Simulation summary

r2SCAN+rVV10 run on Li₃Ba₃YSc₂O₉ (space group C222₁, no. 20) finished: magnetization M = 0.00 μ_B/atom
r2SCAN+rVV10 run on WReON₃H₂ (space group Pm, no. 6) finished: magnetization M = 0.00 μ_B/atom
HSE run on Ba₂Sr₂O(O₂)₃ (space group P4/mmm, no. 123) finished: magnetization M = 0.00 μ_B/atom
r²SCAN run on Nb₃C₂ (space group R3̄c, no. 167) finished: magnetization M = 0.00 μ_B/atom
HSEsol run on Tl2CdO2 (space group R-3m) finished: magnetization M = 0.00 μ_B/atom
r2SCAN+rVV10 run on zinc-blende MgSe (space group F-43m) finished: magnetization M = 0.00 μ_B/atom
HSE run on NaLa₅Si₁₂O₂N₂₀ (space group P4, no. 75) finished: magnetization M = 0.00 μ_B/atom
r²SCAN run on BaBeGeO₄ (space group P2₁/c, no. 14) finished: magnetization M = 0.00 μ_B/atom
r2SCAN+rVV10 run on RbGa₅ (space group Pmn2₁, no. 31) finished: magnetization M = 0.00 μ_B/atom
r²SCAN run on CsNb5O13 (space group P21/m) finished: magnetization M = 0.00 μ_B/atom
HSE run on In₁₅IrO₂₄ (space group C2, no. 5) finished: magnetization M = 0.00 μ_B/atom
r²SCAN run on Al2Hf5N3 (space group R-3m) finished: magnetization M = 0.00 μ_B/atom